At the r²SCAN level, a cerium dopant on an aluminum site (Ce_Al) in wurtzite AlN (space group P6_3mc) (neutral charge state with 1 unpaired electron) shows a Ce–N interatomic distance (3 closest N neighbours) of 2.22 angstrom, a harmonic cerium–nitrogen stretch constant for the 3 closest nitrogen atoms of 10.2 eV/Å², a separation between cerium and its 4th closest neighboring nitrogen atom of 2.29 angstrom and a spring constant along the line from cerium to the 4th closest nitrogen atom of 8.1 eV/Å².